Relaxed structures from a DFT study of interstitial Mn in Bi3SbTe6 (R-3m)

They can include metastable forms and reference structures, such as a clean host or a free molecule. Learned potentials proposed many of the starting structures, and made any amorphous part.

A periodic cell (Bi36MnSb12Te72, charge +1, atomic moments summing to 3.9 μB), relaxed in r2SCAN+rVV10:
121
Lattice="-4.3691 -12.6126 10.4233 -13.1074 2.5225 10.4233 -13.1074 -2.5225 -10.4233" pbc="T T T"
Te -13.108 -2.528 -10.405
Te -15.342 -3.808 -6.66
Te -13.112 -2.522 -3.756
Te -15.35 -6.262 -3.689
Te -10.867 -6.263 -3.69
Te -17.462 -2.588 -3.687
Te -8.752 -2.59 -3.691
Bi -15.299 -8.835 -2.005
Bi -13.111 -5.037 -2.001
Sb -8.775 -5.026 -1.953
Bi -15.284 -1.264 -1.999
Bi -10.938 -1.267 -2.003
Bi -6.569 -1.254 -1.995
Bi -19.646 -1.249 -1.99
Sb -17.449 -5.029 -1.95
Te -19.664 -11.35 0.025
Te -15.293 -11.352 0.027
Te -21.852 -7.56 0.021
Te -17.484 -7.568 0.037
Te -13.104 -7.561 0.036
Te -8.725 -7.562 0.037
Te -24.03 -3.781 0.029
Te -19.671 -3.786 0.03
Te -15.294 -3.781 0.047
Te -10.903 -3.787 0.035
Te -6.539 -3.789 0.026
Te -21.849 0 0.02
Te -17.465 0.01 0.046
Te -4.363 0.002 0.016
Te -8.748 0.002 0.051
Sb -17.476 -10.096 2.03
Bi -15.361 -6.324 2.029
Bi -10.844 -6.326 2.025
Bi -17.51 -2.566 2.037
Bi -8.685 -2.575 2.026
Bi -19.662 -13.856 2.055
Bi -15.284 -13.858 2.06
Bi -21.835 -10.097 2.058
Bi -13.11 -10.095 2.06
Bi -24.031 -6.297 2.079
Bi -19.665 -6.308 2.071
Bi -6.54 -6.307 2.067
Bi -26.21 -2.524 2.073
Sb -21.845 -2.507 2.067
Sb -13.092 -2.527 2.128
Sb -4.35 -2.509 2.061
Te -15.363 -8.87 3.75
Te -10.852 -8.865 3.748
Te -19.736 -1.295 3.749
Te -6.472 -1.296 3.746
Te -21.835 -12.606 3.82
Te -13.111 -12.605 3.82
Te -17.477 -12.542 3.754
Te -24.079 -8.859 3.765
Te -19.6 -8.869 3.758
Te -6.61 -8.859 3.765
Te -13.099 -5.112 3.79
Te -26.207 -5.037 3.832
Te -21.846 -4.97 3.771
Te -17.485 -5.049 3.822
Te -8.714 -5.05 3.822
Te -4.359 -4.966 3.767
Te -23.973 -1.287 3.765
Te -15.403 -1.189 3.826
Te -10.836 -1.22 3.796
Mn -13.139 -2.484 4.909
Te -24.081 -11.307 6.729
Te -19.598 -11.319 6.733
Te -15.361 -11.322 6.734
Te -10.868 -11.317 6.722
Te -6.618 -11.318 6.722
Te -26.21 -7.631 6.726
Te -21.844 -7.563 6.659
Te -17.466 -7.638 6.72
Te -13.108 -7.602 6.66
Te -8.746 -7.64 6.717
Te -4.369 -7.566 6.66
Te -19.709 -3.743 6.718
Te -15.189 -3.722 6.737
Te -11.023 -3.727 6.737
Te -6.491 -3.741 6.727
Te -13.104 -0.107 6.742
Te -17.52 0.022 6.663
Te -8.699 0.024 6.664
Sb -26.211 -10.083 8.449
Bi -21.844 -10.073 8.422
Bi -13.108 -10.102 8.424
Sb -8.739 -10.094 8.444
Bi -4.369 -10.082 8.417
Bi -24.022 -6.309 8.421
Bi -19.642 -6.295 8.376
Bi -15.271 -6.341 8.407
Bi -10.95 -6.349 8.429
Bi -6.564 -6.31 8.395
Bi -17.495 -2.488 8.402
Bi -8.72 -2.492 8.404
Bi -15.343 1.263 8.426
Bi -10.865 1.269 8.434
Sb -17.484 -10.125 8.471
Sb -13.1 -2.514 8.605
Te -10.918 -8.821 10.44
Te -17.462 -5.035 10.442
Te -17.474 -12.599 10.471
Te -24.026 -8.823 10.454
Te -19.653 -8.815 10.463
Te -15.29 -8.812 10.451
Te -13.102 -5.038 10.452
Te -15.287 -1.258 10.451
Bi -24.032 -11.322 12.49
Bi -19.638 -11.272 12.456
Bi -15.315 -11.286 12.456
Bi -10.906 -11.337 12.49
Sb -21.841 -7.556 12.456
Bi -17.472 -7.553 12.488
Sb -13.091 -7.553 12.482
Bi -15.276 -3.771 12.501
Te -21.848 -10 14.176
Te -13.098 -9.997 14.169
Te -15.221 -6.333 14.189
Te -17.471 -10.064 14.251
Te -15.221 -8.79 17.151

A periodic cell (Bi36MnSb12Te72, charge +2, atomic moments summing to 4.6 μB), relaxed in r2SCAN+rVV10:
121
Lattice="-4.3691 -12.6126 10.4233 -13.1074 2.5225 10.4233 -13.1074 -2.5225 -10.4233" pbc="T T T"
Te -15.33 -3.814 -6.705
Te -17.463 -2.592 -3.757
Te -13.118 -2.512 -3.786
Te -15.33 -6.259 -3.731
Te -10.838 -6.26 -3.656
Te -8.741 -2.626 -3.643
Bi -15.287 -8.826 -2.052
Sb -17.469 -5.052 -2.064
Bi -19.666 -1.265 -2.086
Bi -13.123 -4.982 -1.999
Bi -15.298 -1.254 -2.035
Bi -10.99 -1.248 -1.989
Bi -6.488 -1.245 -1.986
Sb -8.735 -5.039 -1.73
Te -15.286 -11.345 -0.006
Te -17.471 -7.566 -0.003
Te -13.093 -7.56 0
Te -8.74 -7.576 0.044
Te -19.656 -3.787 -0.04
Te -15.291 -3.783 0.001
Te -10.929 -3.78 0.042
Te -6.552 -3.784 0.038
Te -17.488 -0.005 -0.001
Te -13.116 0 0.006
Te -8.74 -0.011 0.014
Te -4.364 0 -0.002
Sb -21.849 -2.527 1.73
Bi -19.644 -13.843 2.026
Bi -15.263 -13.798 1.985
Bi -21.842 -10.089 2.018
Sb -17.472 -10.078 1.993
Bi -13.108 -10.076 2.037
Bi -24.095 -6.322 1.986
Bi -19.595 -6.321 1.992
Bi -15.286 -6.313 2.035
Bi -26.228 -2.572 1.998
Bi -17.459 -2.584 1.998
Bi -10.918 -6.302 2.087
Bi -6.548 -6.303 2.089
Sb -13.112 -2.513 2.066
Bi -8.732 -2.514 2.09
Sb -4.348 -2.502 2.058
Te -21.844 -4.941 3.645
Te -23.94 -1.301 3.649
Te -17.462 -12.537 3.715
Te -24.09 -8.854 3.711
Te -19.592 -8.855 3.712
Te -15.356 -8.865 3.733
Te -19.746 -1.309 3.657
Te -15.252 -1.307 3.732
Te -21.828 -12.598 3.781
Te -13.112 -12.596 3.79
Te -10.871 -8.871 3.763
Te -6.607 -8.872 3.764
Te -26.218 -5.052 3.782
Te -17.466 -5.055 3.786
Te -13.12 -4.975 3.757
Te -8.736 -5.042 3.831
Te -4.352 -4.97 3.753
Te -10.988 -1.284 3.761
Te -6.481 -1.278 3.754
Mn -21.846 -2.523 5.212
Te -21.841 -7.584 6.633
Te -13.124 -7.58 6.641
Te -4.361 -7.563 6.623
Te -17.476 0.004 6.641
Te -8.741 -0.002 6.593
Te -24.086 -11.308 6.66
Te -19.597 -11.315 6.69
Te -15.361 -11.328 6.712
Te -10.865 -11.327 6.709
Te -6.618 -11.313 6.69
Te -26.196 -7.624 6.688
Te -17.494 -7.644 6.709
Te -8.742 -7.642 6.695
Te -15.253 -3.752 6.705
Te -10.997 -3.765 6.672
Te -6.487 -3.76 6.666
Te -13.122 -0.074 6.671
Te -19.751 -3.743 6.777
Bi -8.744 -2.531 8.334
Bi -10.928 1.26 8.335
Sb -26.219 -10.084 8.356
Bi -21.846 -10.104 8.383
Sb -17.482 -10.103 8.431
Bi -13.111 -10.091 8.403
Sb -8.74 -10.089 8.419
Bi -4.375 -10.078 8.377
Bi -23.986 -6.358 8.422
Bi -19.693 -6.383 8.44
Bi -15.309 -6.338 8.396
Bi -10.938 -6.327 8.387
Bi -6.547 -6.319 8.378
Bi -17.462 -2.474 8.427
Sb -13.131 -2.542 8.369
Bi -15.293 1.269 8.387
Te -26.214 -12.6 10.381
Te -24.029 -8.828 10.424
Te -19.67 -8.837 10.431
Te -15.299 -8.832 10.431
Te -10.922 -8.83 10.424
Te -6.549 -8.828 10.41
Te -17.491 -5.044 10.433
Te -13.111 -5.044 10.426
Te -8.735 -5.035 10.408
Te -15.292 -1.261 10.425
Te -10.926 -1.263 10.384
Te -13.094 2.52 10.411
Bi -24.074 -11.3 12.424
Sb -13.105 -7.572 12.424
Bi -19.667 -11.352 12.477
Bi -15.296 -11.338 12.469
Bi -10.908 -11.331 12.462
Sb -21.841 -7.571 12.491
Bi -17.471 -7.579 12.468
Bi -15.293 -3.793 12.46
Te -17.483 -10.093 14.221
Te -21.866 -10.032 14.159
Te -13.103 -10.015 14.154
Te -15.226 -6.345 14.155
Te -15.238 -8.784 17.084

A periodic cell (Bi18MnSb6Te36, charge +2, atomic moments summing to 4.5 μB), relaxed in r2SCAN+rVV10 with forces of up to 0.13 eV/Å left:
61
Lattice="-4.3691 -2.5225 -10.4233 8.7383 5.045 -10.4233 0 -15.1351 0" pbc="T T T"
Te 4.366 -5.019 -20.826
Bi 4.376 -0.002 -18.763
Sb 4.411 -7.533 -18.725
Te 2.151 -13.868 -17.068
Te 4.387 -10.012 -17.081
Te 2.252 -6.313 -17.086
Te 4.377 -2.507 -16.995
Mn 0.016 -10.07 -14.72
Te 4.392 -12.565 -14.244
Te 6.508 -8.747 -14.159
Te 4.405 -5.103 -14.162
Te 0.037 -5.031 -14.246
Te 2.114 -1.211 -14.154
Te 0.006 -12.7 -14.147
Te 2.282 -8.763 -14.137
Te 6.629 -1.166 -14.148
Bi 6.584 -11.297 -12.496
Bi -2.147 -3.802 -12.513
Bi 2.231 -3.765 -12.498
Bi 6.577 -3.722 -12.496
Bi 4.361 0.063 -12.517
Bi -2.246 -11.378 -12.432
Bi 2.259 -11.364 -12.388
Bi 0.019 -7.481 -12.402
Sb 4.537 -7.451 -12.259
Sb 0.021 -0.133 -12.234
Te -2.173 -13.872 -10.401
Te -0.028 -10.093 -10.44
Te 4.395 -10.076 -10.41
Te -2.178 -6.276 -10.393
Te 2.197 -6.276 -10.415
Te 6.586 -6.274 -10.447
Te -4.305 -2.528 -10.437
Te 0.024 -2.511 -10.426
Te 4.383 -2.445 -10.441
Te 2.206 1.268 -10.39
Te 6.568 1.296 -10.429
Bi 2.094 -8.872 -8.499
Bi 6.68 -8.878 -8.474
Bi 4.377 -4.895 -8.477
Bi -0.004 -12.637 -8.365
Bi -2.224 -8.802 -8.367
Sb 4.336 -12.577 -8.292
Sb 0.001 -5.079 -8.288
Bi -2.151 -1.254 -8.34
Bi 2.179 -1.241 -8.332
Bi 6.564 -1.221 -8.347
Te 4.385 -7.548 -6.944
Te 0.011 -15.116 -6.57
Te -2.222 -11.358 -6.63
Te 2.243 -11.351 -6.648
Te 0.016 -7.508 -6.648
Te -2.11 -3.797 -6.628
Te 2.158 -3.8 -6.641
Te 4.385 0.086 -6.627
Te 0.005 -10.075 -3.825
Te 2.1 -6.243 -3.728
Te -0.006 -2.586 -3.732
Te 2.296 1.299 -3.723
Bi 0.055 -12.605 -2.075
Sb -0.113 -4.94 -1.819

A periodic cell (Bi18MnSb6Te36, charge +2, atomic moments summing to 4.5 μB), relaxed in r2SCAN+rVV10 with forces of up to 0.16 eV/Å left:
61
Lattice="-4.3691 -2.5225 -10.4233 8.7383 5.045 -10.4233 0 -15.1351 0" pbc="T T T"
Sb 4.303 -7.558 -18.907
Bi 4.332 -0.037 -18.761
Te 4.282 -10.082 -17.113
Te 2.238 -6.38 -17.076
Te 2.107 1.213 -17.086
Te 4.384 -2.546 -17.026
Te -0.007 -12.7 -14.192
Te 0.005 -5.058 -14.25
Te 4.349 -5.141 -14.159
Te 6.607 -1.25 -14.184
Te 2.122 -1.247 -14.187
Te 4.384 2.497 -14.221
Te 2.233 -8.796 -14.143
Te 6.483 -8.814 -13.839
Bi -2.174 -11.351 -12.466
Bi 2.174 -11.39 -12.519
Bi -0.023 -7.546 -12.478
Bi -2.157 -3.757 -12.528
Bi 2.188 -3.795 -12.48
Bi 6.612 -3.824 -12.525
Bi 4.384 -0.029 -12.476
Sb 0.041 -0.012 -12.445
Bi 6.543 3.63 -12.366
Sb 4.224 -7.506 -12.316
Te -2.155 -13.87 -10.388
Te 0.007 -10.103 -10.414
Te 4.325 -10.125 -10.392
Te -2.199 -6.286 -10.415
Te 2.135 -6.303 -10.397
Te 6.553 -6.308 -10.398
Te 4.389 -2.566 -10.415
Te -4.363 -2.547 -10.407
Te -0.01 -2.543 -10.421
Te 8.726 -2.547 -10.419
Te 2.192 1.248 -10.421
Te 6.547 1.192 -10.389
Bi 6.407 -8.929 -8.513
Bi -2.19 -8.691 -8.523
Bi 2.294 -1.348 -8.533
Bi 0.072 -12.592 -8.413
Bi -2.187 -1.336 -8.435
Sb 4.366 2.464 -8.355
Bi 2.163 -8.829 -8.328
Bi 4.35 -5.105 -8.332
Sb -0.023 -5.031 -8.329
Bi 6.575 -1.308 -8.317
Te -2.233 -11.294 -6.699
Te -0.026 -7.501 -6.656
Te 2.136 -3.81 -6.665
Te 4.36 0.016 -6.663
Te 2.254 -11.396 -6.641
Te 4.365 -7.611 -6.596
Te -2.14 -3.828 -6.644
Te 0.083 -0.066 -6.615
Mn -2.176 -13.893 -6.063
Te 2.248 -13.833 -3.755
Te 0.029 -10.115 -3.82
Te 2.12 -6.295 -3.765
Te -0.013 -2.614 -3.741
Sb 0.013 -5.056 -2.042
Bi 0.116 -12.557 -1.939

A periodic cell (Bi18MnSb6Te36, charge +2, net moment 5 μB), relaxed in HSE06:
61
Lattice="-4.3691 -2.5225 -10.4233 8.7383 5.045 -10.4233 0 -15.1351 0" pbc="T T T"
Sb 4.333 -7.56 -18.775
Bi 4.429 -0.065 -18.842
Te 2.118 1.221 -17.211
Te 4.347 -10.019 -17.096
Te 2.241 -6.321 -17.122
Te 4.382 -2.538 -17.077
Te 2.254 -8.797 -14.172
Te 6.504 -8.774 -14.177
Te 0.009 -5.066 -14.195
Te 4.356 -5.102 -14.151
Te 6.617 -1.216 -14.171
Te 4.405 2.542 -14.23
Te -0.007 -12.699 -14.077
Te 2.108 -1.222 -14.078
Bi 2.277 -11.329 -12.457
Bi 0.038 -7.585 -12.475
Sb 4.382 -7.532 -12.498
Bi 6.558 -3.742 -12.475
Bi 4.435 0.069 -12.456
Bi 6.592 3.806 -12.503
Bi -2.234 -11.348 -12.424
Bi -2.156 -3.866 -12.431
Bi 2.163 -3.827 -12.425
Sb -0.009 -0.007 -12.234
Te 4.378 -10.083 -10.456
Te 6.564 1.265 -10.455
Te -2.194 -13.876 -10.393
Te 0.012 -10.108 -10.425
Te -2.174 -6.321 -10.425
Te 2.185 -6.306 -10.425
Te 6.544 -6.29 -10.425
Te -0.008 -2.529 -10.393
Te 4.359 -2.503 -10.424
Te 2.185 1.262 -10.425
Sb 4.38 2.53 -8.615
Bi -0.064 -12.68 -8.394
Bi -2.187 -8.869 -8.374
Bi 2.207 -8.784 -8.425
Bi 6.527 -8.745 -8.418
Sb -0.012 -5.079 -8.351
Bi 4.333 -5.027 -8.374
Bi 2.093 -1.282 -8.392
Bi 6.604 -1.264 -8.425
Bi -2.222 -1.282 -8.346
Te 2.263 -11.389 -6.771
Te 4.378 0.087 -6.772
Te -2.246 -11.396 -6.678
Te 0.015 -7.51 -6.698
Te 4.362 -7.546 -6.654
Te -2.133 -3.837 -6.673
Te 2.117 -3.814 -6.678
Te -0.034 -0.018 -6.62
Mn 4.37 2.523 -5.213
Te -0.012 -10.074 -3.773
Te 0.024 -2.592 -3.753
Te 2.129 -6.29 -3.727
Te 2.253 -13.833 -3.639
Sb 0.037 -5.051 -2.074
Bi -0.059 -12.547 -2.007
Te 0.001 -7.567 -0.001
Te 0.001 0.001 -0.002

A periodic cell (Bi18MnSb6Te36, charge +1, net moment 4 μB), relaxed in HSE06 with forces of up to 0.16 eV/Å left:
61
Lattice="-4.3691 -2.5225 -10.4233 8.7383 5.045 -10.4233 0 -15.1351 0" pbc="T T T"
Sb 4.4 -7.58 -18.825
Bi 4.338 -0.057 -18.85
Te 4.416 -10.018 -17.178
Te 2.287 -6.349 -17.157
Te 4.382 -2.53 -17.073
Te 2.151 1.228 -17.147
Te 0.028 -12.67 -14.177
Te 4.382 -12.588 -14.239
Te 2.271 -8.767 -14.172
Te 6.541 -8.808 -14.179
Te 4.419 -5.107 -14.177
Te 0.075 -5.027 -14.239
Te 2.175 -1.219 -14.179
Te 6.655 -1.219 -14.18
Bi -2.149 -11.384 -12.5
Bi 2.211 -11.316 -12.51
Bi 6.55 -11.325 -12.497
Bi 0.074 -7.506 -12.477
Sb 4.396 -7.536 -12.452
Bi -2.062 -3.78 -12.477
Bi 2.257 -3.764 -12.488
Bi 6.633 -3.813 -12.503
Sb 0.058 -0.016 -12.457
Bi 4.397 0.051 -12.501
Te -2.143 -13.869 -10.468
Te 0.021 -10.073 -10.45
Te 4.409 -10.087 -10.463
Te -2.168 -6.314 -10.453
Te 2.246 -6.313 -10.474
Te 6.603 -6.306 -10.463
Te -4.326 -2.538 -10.458
Te 0.041 -2.506 -10.469
Te 4.42 -2.513 -10.459
Te 2.223 1.269 -10.459
Te -4.328 -10.077 -10.443
Te 6.595 1.263 -10.439
Bi -2.136 -16.341 -8.463
Bi 2.275 -8.844 -8.459
Bi 4.47 -5.115 -8.469
Bi 2.192 -1.187 -8.452
Bi 0.012 -12.612 -8.424
Bi -2.229 -8.852 -8.424
Bi 6.581 -8.851 -8.429
Bi 6.582 -1.264 -8.407
Sb 4.387 2.519 -8.405
Sb 0.02 -5.059 -8.286
Te 2.282 -11.376 -6.75
Te -2.21 -11.388 -6.717
Te 0.052 -7.642 -6.673
Te 4.418 -7.578 -6.686
Te 2.309 -3.75 -6.699
Te 0.03 0.014 -6.68
Te 4.402 0.077 -6.728
Te -2.267 -3.702 -6.646
Mn 0.023 -4.974 -5.514
Te 0.05 -10.112 -3.823
Te 2.303 1.278 -3.753
Te 2.141 -6.255 -3.729
Te 0.036 -2.607 -3.722
Bi 0.066 -12.636 -2.098
Sb 0.082 -5.018 -1.9

A periodic cell (Bi18MnSb6Te36, net moment 3 μB), relaxed in HSE06:
61
Lattice="-4.3691 -2.5225 -10.4233 8.7383 5.045 -10.4233 0 -15.1351 0" pbc="T T T"
Bi 4.421 -0.064 -18.854
Sb 4.354 -7.574 -18.803
Te 2.248 -13.811 -17.098
Te 4.364 -10.012 -17.132
Te 2.255 -6.34 -17.136
Te 4.38 -2.539 -17.068
Te 4.404 -12.566 -14.216
Te 2.269 -8.793 -14.157
Te 6.496 -8.767 -14.155
Te 0.017 -5.086 -14.195
Te 4.36 -5.117 -14.159
Te 2.093 -1.153 -14.18
Te 6.608 -1.198 -14.152
Te -0.002 -12.687 -14.095
Bi -2.22 -11.325 -12.461
Bi 6.584 -11.328 -12.458
Bi 0.017 -7.605 -12.495
Bi 2.209 -3.856 -12.457
Bi -2.143 -3.813 -12.465
Bi 6.525 -3.762 -12.488
Bi 4.395 0.057 -12.481
Bi 2.261 -11.349 -12.434
Sb 4.384 -7.601 -12.426
Sb 0.059 0.016 -12.301
Te 4.372 -10.071 -10.455
Te 6.568 1.264 -10.456
Te -2.175 -13.884 -10.405
Te 0 -10.134 -10.417
Te -2.178 -6.308 -10.425
Te 2.184 -6.291 -10.443
Te 6.558 -6.29 -10.442
Te -4.356 -2.517 -10.435
Te 0.013 -2.53 -10.405
Te 4.36 -2.483 -10.435
Te 2.163 1.241 -10.433
Bi 2.18 -8.741 -8.458
Bi -0.048 -12.657 -8.386
Bi -2.19 -8.85 -8.397
Bi 6.53 -8.752 -8.442
Sb -0.009 -5.062 -8.361
Bi 4.339 -5.039 -8.391
Bi -2.184 -1.269 -8.397
Bi 2.11 -1.286 -8.405
Bi 6.592 -1.28 -8.437
Sb 4.346 -12.597 -8.198
Te -2.252 -11.386 -6.695
Te 4.36 -7.552 -6.67
Te 0.016 -7.514 -6.71
Te 2.117 -3.855 -6.676
Te -2.121 -3.838 -6.698
Te 2.093 -11.317 -6.595
Te 4.38 -0.147 -6.634
Te -0.018 -0.035 -6.628
Mn 4.351 -12.619 -5.419
Te -0.026 -10.061 -3.799
Te 2.124 -6.281 -3.743
Te 0.012 -2.597 -3.723
Te 2.231 1.277 -3.746
Bi -0.011 -12.559 -2.044
Sb -0.023 -5.008 -1.987
Te -0.001 -7.563 -0.009

A periodic cell (Bi18MnSb6Te36, charge -1, net moment 4 μB), relaxed in HSE06 with forces of up to 0.12 eV/Å left:
61
Lattice="-4.3691 -2.5225 -10.4233 8.7383 5.045 -10.4233 0 -15.1351 0" pbc="T T T"
Sb 4.37 -7.608 -18.863
Bi 4.477 -0.071 -18.77
Te 4.352 -10.039 -17.117
Te 2.23 -6.339 -17.116
Te 4.451 -2.572 -17.083
Te 1.81 -13.779 -16.931
Mn 4.24 0.084 -15.801
Te 0.058 -5.044 -14.252
Te 4.398 2.482 -14.257
Te 6.604 -8.859 -14.219
Te 2.289 -8.823 -14.159
Te 4.391 -5.153 -14.161
Te 2.235 -1.236 -14.228
Te -0.091 -12.63 -14.107
Te 6.543 -1.205 -14.102
Bi 2.162 -11.301 -12.454
Bi -0.053 -7.527 -12.462
Bi 2.246 -3.817 -12.515
Bi -2.09 -3.747 -12.478
Bi 6.626 3.815 -12.488
Sb -0.049 -15.039 -12.41
Bi -2.251 -11.322 -12.444
Sb 4.33 -7.614 -12.444
Bi 6.55 -3.815 -12.45
Bi 4.368 0.06 -12.298
Te 0.039 -10.117 -10.473
Te 4.396 -10.112 -10.451
Te -2.123 -6.334 -10.485
Te 2.286 -6.346 -10.526
Te -2.2 -13.897 -10.424
Te 2.152 -13.836 -10.377
Te 6.575 -6.331 -10.429
Te 0.024 -2.499 -10.431
Te 4.363 -2.507 -10.393
Te 8.683 -2.515 -10.383
Te 6.513 1.299 -10.366
Bi -2.126 -8.871 -8.479
Sb 0.167 -5.062 -8.508
Bi -2.199 -16.391 -8.409
Bi 2.177 -8.865 -8.389
Bi 6.514 -8.867 -8.367
Bi 4.412 -5.081 -8.379
Bi 6.531 -1.271 -8.396
Bi 2.167 -1.22 -8.4
Bi -0.056 -12.623 -8.304
Sb 4.344 -12.624 -8.334
Te 0.026 -7.479 -6.769
Te -2.058 -3.916 -6.769
Te -2.293 -11.363 -6.683
Te 4.358 -7.568 -6.661
Te 2.147 -3.815 -6.743
Te 4.356 0.092 -6.673
Te -0.035 -15.154 -6.624
Te 2.106 -11.338 -6.641
Te -0.022 -10.085 -3.791
Te 2.28 -13.812 -3.712
Te 2.086 -6.262 -3.701
Te 0.057 -2.605 -3.705
Bi -0.023 -12.618 -2.06
Sb 0.001 -4.976 -1.96
Te 0.01 -0.022 -0.035

A periodic cell (Bi18MnSb6Te36, charge -3), relaxed in HSE06:
61
Lattice="-4.3691 -2.5225 -10.4233 8.7383 5.045 -10.4233 0 -15.1351 0" pbc="T T T"
Te 4.405 2.544 -20.756
Sb 4.314 -7.507 -18.704
Bi 4.385 0.068 -18.69
Te 4.402 -9.954 -17.064
Te 2.099 -6.269 -17.113
Te 4.321 -2.506 -17.052
Te 2.43 1.404 -16.854
Te 4.482 2.589 -14.276
Te 2.243 -8.652 -14.241
Te -0.047 -5.029 -14.163
Te 6.737 -1.3 -14.241
Te -0.006 -12.715 -14.132
Te 6.486 -8.766 -14.149
Te 4.316 -5.049 -14.148
Te 2.092 -1.215 -14.131
Bi 2.244 -11.313 -12.518
Sb 4.351 -7.522 -12.482
Bi 4.433 0.033 -12.518
Bi 6.577 3.797 -12.456
Bi -2.195 -11.371 -12.428
Bi 0.008 -7.535 -12.443
Bi -2.191 -3.795 -12.405
Bi 2.163 -3.784 -12.429
Bi 6.585 -3.793 -12.443
Sb -0.009 -0.004 -12.412
Te 2.2 1.271 -10.813
Te 0.04 -10.096 -10.465
Te 4.373 -10.082 -10.465
Te 4.384 -2.484 -10.465
Te 6.563 1.261 -10.465
Te -2.208 -13.881 -10.368
Te -2.202 -6.353 -10.425
Te 2.17 -6.329 -10.425
Te 6.505 -6.298 -10.425
Te -0.018 -2.539 -10.368
Te 8.71 -2.523 -10.426
Sb 4.421 2.552 -8.581
Bi 0.016 -12.579 -8.478
Bi 2.222 -1.264 -8.479
Bi 2.185 -8.953 -8.39
Bi -2.082 -1.201 -8.373
Bi 6.446 -1.197 -8.389
Bi -2.281 -8.895 -8.302
Bi 6.62 -8.849 -8.268
Sb 0.025 -5.123 -8.281
Bi 4.262 -5.096 -8.301
Mn 2.296 1.326 -8.316
Te 2.251 -11.519 -6.682
Te -0.011 -7.66 -6.689
Te 4.256 0.142 -6.682
Te 4.36 -7.62 -6.628
Te -2.049 -3.822 -6.642
Te 0.162 0.093 -6.648
Te -2.535 -11.309 -6.493
Te 2.045 -4.106 -6.493
Te -0.01 -10.137 -3.74
Te 2.155 -6.352 -3.724
Te 0.021 -2.612 -3.728
Te 2.123 1.225 -3.749
Sb 0.03 -5.082 -2.06
Bi -0.012 -12.612 -1.982

A periodic cell (Bi18MnSb6Te36, charge -3, net moment 2 μB), relaxed in HSE06:
61
Lattice="-4.3691 -2.5225 -10.4233 8.7383 5.045 -10.4233 0 -15.1351 0" pbc="T T T"
Te 4.338 -12.618 -20.773
Sb 4.304 -7.564 -18.79
Bi 4.466 -0.017 -18.69
Te 4.393 -9.951 -17.052
Te 2.123 -6.286 -17.139
Te 4.357 -2.543 -17.061
Te 2.481 1.251 -16.628
Te 2.192 -8.649 -14.341
Te 4.314 -4.919 -14.252
Te 4.464 2.548 -14.292
Te -0.127 -12.801 -14.209
Te 6.503 -8.739 -14.23
Te 6.698 -1.319 -14.241
Te -0.071 -5.097 -14.111
Te 2.066 -1.28 -14.091
Bi 2.207 -11.316 -12.624
Sb 4.326 -7.534 -12.626
Bi -2.218 -11.377 -12.46
Bi 6.576 -11.281 -12.527
Bi -0.02 -7.625 -12.469
Sb -0.097 -0.056 -12.504
Bi 4.414 0.046 -12.484
Bi 2.141 -3.825 -12.41
Bi 6.489 -3.809 -12.421
Bi -2.186 -3.819 -12.334
Te 4.218 -9.931 -10.845
Te 2.289 -13.75 -10.735
Te 6.661 1.237 -10.599
Te -2.246 -13.895 -10.362
Te -0.004 -10.201 -10.411
Te -2.233 -6.36 -10.418
Te 2.164 -6.382 -10.394
Te 6.459 -6.389 -10.432
Te -0.034 -2.565 -10.356
Te 4.281 -2.486 -10.358
Te 8.687 -2.528 -10.419
Sb 5.293 -11.849 -8.585
Bi -2.232 -16.38 -8.352
Bi -2.264 -8.933 -8.386
Sb 0.046 -5.106 -8.406
Bi 4.262 -5.111 -8.354
Bi 6.461 -1.252 -8.382
Bi 0.064 -12.726 -8.277
Bi 2.13 -8.943 -8.337
Bi 2.133 -1.101 -8.278
Mn 3.065 -13.344 -8.169
Bi 6.491 -9.046 -8.171
Te -0.012 -7.635 -6.717
Te -2.053 -3.859 -6.656
Te -2.472 -11.356 -6.63
Te 4.313 -7.648 -6.586
Te 2.061 -4.008 -6.64
Te -0.1 -15.187 -6.477
Te 2.025 -11.391 -6.495
Te 4.306 -0.073 -6.538
Te 2.193 -6.385 -3.781
Te -0.109 -10.115 -3.694
Te 0.02 -2.605 -3.746
Te 2.175 1.238 -3.708
Sb -0.051 -5.071 -2.085
Bi -0.05 -12.577 -1.915

A periodic cell (Bi18MnSb6Te36, charge -2, net moment 3 μB), relaxed in HSE06:
61
Lattice="-4.3691 -2.5225 -10.4233 8.7383 5.045 -10.4233 0 -15.1351 0" pbc="T T T"
Sb 4.386 -7.575 -18.829
Bi 4.359 0.008 -18.747
Te 2.048 -13.858 -17.073
Te 4.355 -9.996 -17.123
Te 2.247 -6.381 -17.104
Te 4.375 -2.683 -16.962
Mn 4.357 -0.037 -15.758
Te 0.057 -5.063 -14.262
Te 4.38 2.515 -14.257
Te 2.267 -8.844 -14.161
Te 6.514 -8.801 -14.176
Te 4.385 -5.161 -14.171
Te 2.221 -1.211 -14.24
Te 6.598 -1.198 -14.177
Te -0.026 -12.653 -14.14
Bi -2.22 -11.345 -12.496
Sb 4.342 -7.574 -12.459
Bi -0.003 -7.532 -12.483
Bi -2.131 -3.779 -12.457
Bi 2.224 -3.803 -12.507
Bi 6.594 3.775 -12.485
Sb -0.074 -15.078 -12.41
Bi 2.158 -11.321 -12.398
Bi 6.567 -3.846 -12.431
Bi 4.406 0.021 -12.398
Te -2.181 -6.299 -10.488
Te -2.16 -13.888 -10.447
Te 0.004 -10.091 -10.438
Te 4.399 -10.146 -10.413
Te 2.188 -6.288 -10.443
Te 6.558 -6.293 -10.443
Te 0.013 -2.521 -10.427
Te 4.343 -2.527 -10.368
Te 8.698 -2.466 -10.439
Te 2.188 1.263 -10.351
Te 6.549 1.262 -10.402
Bi -2.161 -8.863 -8.464
Bi 6.538 -8.763 -8.452
Sb 0.103 -5.088 -8.476
Bi -2.201 -16.352 -8.375
Sb 4.337 -12.623 -8.429
Bi 2.192 -8.833 -8.374
Bi 6.516 -1.258 -8.355
Bi 2.15 -1.248 -8.4
Bi -0.028 -12.629 -8.337
Bi 4.391 -5.09 -8.346
Te -2.27 -11.345 -6.684
Te 2.2 -11.349 -6.676
Te 0.012 -7.512 -6.723
Te -2.163 -3.8 -6.659
Te 2.118 -3.849 -6.73
Te 4.336 0.059 -6.695
Te -0.054 -15.113 -6.588
Te 4.389 -7.625 -6.615
Te -0.03 -10.03 -3.826
Te 2.263 -13.798 -3.703
Te 2.128 -6.274 -3.736
Te 0.047 -2.559 -3.726
Bi -0.022 -12.608 -2.055
Sb 0.028 -5.01 -1.989
Te 0.027 -15.114 -0.064
